Computed values

[r2SCAN+rVV10] C4H2Cl2N4O2 [C2/c]: CBM effective mass = 8.20 m_0
[r2SCAN meta-GGA] In6Ni6Mg [Immm]: Fermi-level density of states = 0.40 per eV per atom